crystal	symmetry	method	remark	total-energy difference E − E_Pmn21 [meV/atom]
HGaO2	Pnnm	LDA	doubtful: it includes the strain energy of another functional's geometry	-10.72